Q: What does r²SCAN+U give for Tl2CoF6 in #12?
A: The average Bader charge of Tl is 1.17 e, the average Bader charge of Co is 1.95 e and the average Bader charge of F is -0.72 e.

Task: estimate the r2SCAN result for MgIn5 in #12.
Answer: Mg–In nearest-neighbor distance 3.16 angstrom and minimum In–In interatomic distance 3.24 angstrom

Q: What does r²SCAN+U give for Cs3Mo4O4(PO4)3 in #1?
A: The electron effective mass along a is 4.2 mₑ and the electron effective mass perpendicular to the ab plane is 15 mₑ.

Task: estimate the r2SCAN result for Y2ScAgO in P4/mmm.
Answer: elastic tensor component C11 158 GPa, elastic tensor component C12 35.7 GPa, elastic tensor component C13 67.3 GPa, elastic tensor component C33 171 GPa, elastic tensor component C44 52.4 GPa and elastic tensor component C66 53.2 GPa

Task: estimate the r²SCAN+rVV10 result for MgHg2Se3 in #44.
Answer: bulk modulus 52 GPa

Task: estimate the r²SCAN+rVV10 result for La4SiAs2 in #122.
Answer: absorption cross section per unit volume of a small sphere in water from 400 to 700 nm 14 μm²/μm³ and absorption cross section per unit volume of a small sphere in water from 700 to 1350 nm 6.8 μm²/μm³

Q: What does r²SCAN+rVV10 give for Ag5Te3 in I4/mcm?
A: The ε1 at 633 nm is 16 and the optical dielectric constant (imaginary part, 633 nm) is 11.

Task: estimate the r²SCAN+rVV10 result for Ba2Rh2Sb in #15.
Answer: unscreened Drude plasma energy 1.63 eV, minimum Drude plasma frequency over polarization directions 1.29 eV, lowest plasmon frequency 10.82 eV, total solar absorptance of an opaque surface 49 %, daylight transmission at 10 nm thickness 28 % and width of the energy range where the principal components of Re ε differ in sign 0.00 eV

Task: estimate the r2SCAN result for BaLa2MgRu in #123.
Answer: ΔEf -0.16 eV/atom

Q: What does r²SCAN+U give for NaCuCoO4 in #10?
A: The total magnetic moment per atom is 0.14 μB per atom.

Q: What does r2SCAN give for Li2BiPuO6 in #148?
A: The hole effective mass in the ab plane is 5.0 mₑ and the c-axis hole effective mass is 1.7 mₑ.

Task: estimate the r2SCAN result for SrBi2O3(TeO3) in #146.
Answer: elastic tensor component C15 9.7 GPa

Q: What does r2SCAN give for MgZrBi in #129?
A: The Zr 4d orbital occupancy per atom is 3.4, the barycentre of the filled part of the Zr 4d band referenced to the Fermi energy is -1.32 eV, the Bi 6s orbital occupancy per atom is 1.8, the barycentre of the filled part of the Bi 6s band referenced to the Fermi energy is -11.12 eV, the Bi 6p orbital occupancy per atom is 4.2 and the barycentre of the filled part of the Bi 6p band referenced to the Fermi energy is -2.76 eV.

Task: estimate the r2SCAN result for Nb3V3Rh2 in #155 (remark: metallic, and in good metals electrons carry most of the heat).
Answer: K/G 2.24, P-wave velocity VP 6.36 km/s, transverse sound velocity 3.37 km/s, average sound speed v_avg 3.76 km/s, Debye temperature (ΘD) 452 K and κph,min 1.2 W/mK

Q: What does r2SCAN give for ScZr2 in #12?
A: The interband imaginary permittivity ε″ at 0.5 eV is 71, the interband imaginary permittivity ε″ at 0.75 eV is 58, the interband imaginary permittivity ε″ at 1 eV is 39, the interband imaginary permittivity ε″ at 1.25 eV is 29, the interband imaginary permittivity ε″ at 1.5 eV is 27 and the interband imaginary permittivity ε″ at 2 eV is 28.

Task: estimate the r²SCAN+rVV10 result for C10H6Br4Cl2HgN2 in P-4b2.
Answer: hydrostatic pressure coefficient of the energy gap -50.9 meV/GPa, calculated band gap volume deformation potential 0.83 eV, calculated change in the smallest direct energy gap per unit volumetric strain 1.61 eV and B 16.2 GPa